DFT-HSE06 predicts that the (110) facet of intermetallic W₂MoCo₃ in Pmm2, no. 25 (film thickness 6.4 Å) has a calculated electronic band gap of 0.00 eV.
HISS predicts that the (100) surface of KAuCl2 in C2/m (12.2 Å film) has a calculated electronic band gap of 5.64 eV.